{"compound": "gas-phase protolysis Rh(hfac)(CO)2 + (CH3)2NNH2 → Rh(CH3N(CH3)NH)(CO)2 + Hhfac", "system": "Hhfac: hexafluoroacetylacetone (enol), hfac: hexafluoroacetylacetonate", "method": "ωB97X-D3(BJ)", "ΔS_TS (298 K, 1 bar, singlet, step 1 of 2, vs. separated reactants) [J/(mol K)]": -185.2, "zero-point correction to the barrier measured from the separated reactants for step 1 of 2 on the singlet pathway [kJ/mol]": 4.2}
{"compound": "otherwise hydrogen-terminated Si(001)-2×1 surface", "system": "reaction Ga(CH3)2* + H* → GaCH3* + CH4(g) (elimination from an adsorbed fragment; the group's CH3 leaves with the other site's H) at the two atoms of one dimer (Ge-Ga(CH3)2 and Ge-H), cell area 2.36 nm²", "method": "rev-vdW-DF2//r²SCAN+rVV10", "remark": "not checked against measurements", "energy of the separated products relative to the initial state [eV]": 0.51, "ΔE_r to the adsorbed state, before desorption [eV]": 0.37, "E_des of the gas-phase product [eV]": 0.14}